Compound, Space group, Functional, Remark, Alloy formation enthalpy from the R32 parent compounds MgGeO3 and MgSiO3 [meV per atom]
Ge1 Mg2 O6 Si1, "R3, #146", MS2, doubtful: it includes the strain energy of another functional's geometry, -1.356